formula, system, method, remark, result
B4 zinc(II) oxide, "(Mg_Zn + V_Zn) complex, charge 0, spin 1, about C1 symmetry, nucleus: Zn with 4 O at 1.94 to 2.01 Å, 5.31 Å from the atom with the most spin", PBEsol on HSE06 geometries, -, quadrupole coupling eQVzz/h of ⁶⁷Zn 12.4 MHz; net spin on the atom (in its Voronoi cell) 0.015 electrons
Ta at the Σ19 symmetric tilt GB with boundary plane (116) and tilt axis [1-10] in bcc Mo, 1.63 at/nm² of solute, RPBE, the same calculation in r2SCAN missed its lab check, segregation energy from its most stable site in bulk Mo (negative if bound) (most stable site) -0.20 eV
product complex for the gas-phase ligand-exchange reaction TaI5 + Al(CH3)3 → Ta(CH3)I4 + Al(CH3)2I, singlet state, ωB97M-V//ωB97X-D3(BJ), not checked against measurements, enthalpy at 298 K relative to the separated reactants -110.2 kJ/mol
gas-phase dissociation PH2(NMe2) → PH2 + NMe2, -, ωB97M-V//ωB97X-D3(BJ), not checked against measurements, bond dissociation energy at 0 K 2.83 eV
Zr–O bond cleavage in Zr(OH)3-OZr(OH)3 (a cluster model of ZrO2) by Cl⁻ in aqueous solution, "3 additional explicit H₂O, etchant at 1 mol L⁻¹, path starting with binding of the new group at the metal center", r2SCAN-D4/SMD//B3LYP-D4, "this method missed its lab check; the change with temperature is unreliable; the metal has fewer neighbors than in many solids, so may react far more easily than its film; the metal may hold too few waters; ωB97M-V's barriers on metals are below measured ones; forms with a further bridge, which can be much lower, were left out", "log10 of the Eyring rate per bond in s⁻¹ (80 °C, 1 mol/L of etchant) 5.8"
gaseous MoBr, name: molybdenum monobromide, binary-encounter-Bethe (BEB) theory on Hartree-Fock orbitals with an ωB97M-V threshold, not checked against measurements; its ionization threshold is unsure; Hartree-Fock's electronic state may differ from DFT's, total electron-impact ionization cross section at 8 eV 0.00170 Å²; total electron-impact ionization cross section at 10 eV 0.393 Å²; total electron-impact ionization cross section at 12 eV 1.46 Å²; total electron-impact ionization cross section at 15 eV 3.50 Å²; total electron-impact ionization cross section at 20 eV 6.01 Å²; total electron-impact ionization cross section at 30 eV 8.66 Å²
monoclinic P21/c HfO2 co-doped with Y (6.25%) and Nb (6.25%) on the cation sublattice, "zero external stress, random alloy modelled by one Hf28Y2Nb2O64 SQS", DFT (PBEsol), -, mean static permittivity (at fixed strain) 19.3; lowest principal static permittivity (at fixed strain) 15.6; middle principal static permittivity (at fixed strain) 20.1; highest principal static permittivity (at fixed strain) 22.1
O interstitial in 2:1:1 (In:Ga:Zn) amorphous In-Ga-Zn oxide, "charge 0, as a peroxide ion, with O bonded to In at 2.25 Å, In at 2.30 Å, In at 2.63 Å, and O bonded to In at 2.18 Å, In at 2.29 Å, In at 2.30 Å", r2SCAN meta-GGA, a learned potential made the glass, "O-O bond length 1.489 Å; highest harmonic wavenumber of the defect's atoms, with the host held 866 cm-1; mean Bader charge of that O -0.72 e"